DFT results

S$_{2}$Zr (R-3m), under 2 GPa pressure | r2SCAN+D3(BJ) | lowest q = 0 optical phonon frequency ν$_{opt}$ (minus sign if imaginary): 168.3 1/cm
Al$_{7}$AsInN$_{5}$P$_{2}$ (Pm) | r²SCAN | lowest q = 0 optical phonon frequency ν$_{opt}$ (minus sign if imaginary): 80.23 1/cm
Hg4CdSe2Te3 (Imm2) | PET-OMat-S (machine-learned potential) | formation energy: -0.2 eV/atom
S$_{8}$SiSn$_{6}$ (F-43m) | r2SCAN+rVV10 | formation energy: -0.5 eV/atom
P$_{3}$SbY$_{4}$ (Cmmm) | PET-OMat-S (machine-learned potential) | lowest q = 0 optical phonon frequency ν$_{opt}$ (minus sign if imaginary): 91.54 1/cm
Be$_{6}$S$_{2}$Se$_{5}$Zn (R3m) | PET-OMAD-S (machine-learned potential) | formation energy: -0.8 eV/atom
CdFr$_{2}$I$_{6}$Zn (P-3m1) | DD-r2SCANH | calculated band gap E$_{g}$: 4.0 eV
A15 V3Pt (Pm-3n), +2.4% biaxial strain in the (001) plane, other dimensions held | r²SCAN | lowest q = 0 optical phonon frequency ν$_{opt}$ (minus sign if imaginary): 85.89 1/cm
Pt$_{8}$Zr (I4/mmm) | r2SCAN+SOC | volume per atom: 16 Å³ per atom
PbCdSn2Se4 (Pmmm) | r2SCAN+rVV10 | volume per atom: 26 Å³ per atom
GaLiSSe (I2$_{1}$2$_{1}$2$_{1}$) | SevenNet-0 (machine-learned potential) | compression modulus: 35 GPa
hcp Fe | HSE06 | N(E) within ~0.4 eV of E$_{F}$: 0.836 states/eV per atom | maximum zone-centre phonon frequency ω$_{max}$ of the modelled cell: 338.9 1/cm